Computed values

Within CCSD(T)//ωB97X-D3(BJ), the gas-phase dissociative ionization e⁻ + SiHClBr → SiHCl + Br⁺ + 2 e⁻ (remark: not checked against measurements) is found to have a 0 K thermochemical threshold energy of 14.25 eV.
the reaction LuF$_3$(g) + e⁻ → LuF$_2$⁺(g) + F(g) + 2e⁻ was studied in B2GP-PLYP-D3(BJ)//ωB97X-D3(BJ) (remark: not checked against measurements), where its 0 K thermochemical threshold energy equals 13.43 eV.
Within ωB97M-V//ωB97X-D3(BJ), the gas-phase dissociative electron attachment e⁻ + IrCp(cod) → Ir(cod) + Cp⁻ (cod: 1,5-cyclooctadiene) (remark: not checked against measurements) is found to have a 0 K thermochemical threshold energy of 3.28 eV.
Within PBE0-D3(BJ)//ωB97X-D3(BJ), the gas-phase dissociative ionization e⁻ + Zn(nPr) → Zn⁺ + nPr + 2 e⁻ (remark: not checked against measurements) is found to have a 0 K thermochemical threshold energy of 9.81 eV.
the gas-phase dissociative electron attachment e⁻ + RuHF2 → RuF2 + H⁻ was studied in CCSD(T)//ωB97X-D3(BJ) (remark: not checked against measurements), where its 0 K thermochemical threshold energy equals 1.59 eV.
the gas-phase dissociative electron attachment e⁻ + WCl5(NCMe) → WCl4(NCMe)⁻ + Cl (NCMe: acetonitrile) was studied in ωB97M-V//ωB97X-D3(BJ) (remark: not checked against measurements), where its 0 K thermochemical threshold energy equals 0.54 eV.
the WOF$_3$ + F⁻ channel of DEA to gaseous WOF$_4$ was studied in CCSD(T)//ωB97X-D3(BJ) (remark: not checked against measurements), where its 0 K thermochemical threshold energy equals 2.20 eV.
the gas-phase dissociative ionization e⁻ + Ge(allyl)Cl3 → Ge(allyl)Cl2⁺ + Cl + 2 e⁻ was studied in PBE0-D3(BJ)//ωB97X-D3(BJ) (remark: not checked against measurements), where its 0 K thermochemical threshold energy equals 11.42 eV.